formula; functional; remark; energy of the defect at the boundary minus that of the same defect in bulk WSi2 [eV]
diffusion of the interstitial C along the (103)[010] symmetric tilt grain boundary in C11b WSi2; r²SCAN; not checked against measurements; -2.74